With PET-OMat-S (machine-learned potential), we obtain for ZrMnPt2 (I4/mmm) (remark: without LO-TO splitting) a top optical phonon of 219 cm⁻¹.